Mn5Si3-type Y5Si3, Ca_Y (15-fold site), with 5% calcium | GGA-PBEsol | density of states within about 0.4 eV of the Fermi energy 0.675 states/eV per atom
Y2Se2Te (100) [No. 71], 8.4 Å slab | r2SCAN meta-GGA | electron affinity 3.32 eV
TaNbCu3Al3 [P4mm] | GGA-PBEsol | density of states within about 0.4 eV of the Fermi energy 0.551 states/eV per atom
Ni4PtPd4Co4 [No. 87] | GGA-PBEsol | cell volume per atom 12.2 Å³/atom
hexagonal Mg3BN3, Nb_Mg (3-fold site), 1 out of 24 | AM05 (remark: doubtful: the moment doesn't fit the electron count, so bands are partly filled on this k-mesh) | total magnetization of the cell 2.002 Bohr magnetons | largest local magnetic moment (spin contribution) 1.194 Bohr magnetons
CoMg2Li9O3 [No. 164] | r2SCAN meta-GGA (remark: doubtful: the run may have ended in a false, metastable or unconverged electronic or spin state) | density of states within about 0.4 eV of the Fermi energy 0.357 states/eV per atom | degree of spin polarisation around EF -51.97 % | E_mix (ref. Li3MgO and Li3CoO, both Pm-3m) -6.678 meV atom⁻¹
Li2BrI (010) [No. 8], 4.3 Å slab | r2SCAN meta-GGA | ionization potential (IP) 7.20 eV
InCdAsS (11-20) [No. 160], 10.6 Å slab | HISS | ionization potential (IP) 5.98 eV